Simulation summary

Formula; Symmetry; Case; Theory; CBM depth below vacuum [eV]
Sr₄Hf₃SnO₁₂ (strontium hafnium tin oxide); P1̄; (001) surface, outermost layer 2 O, subsurface HfSn, from the bulk band edges; r2SCAN meta-GGA; 1.15